Simulation summary

PBE gives CdAlGaS4 (I-4) (remark: doubtful: it includes the strain energy of another functional's geometry) a ΔE_mix vs. I4̄ CdGa₂S₄ and I4̄ CdAl₂S₄ of 0.833 meV atom⁻¹.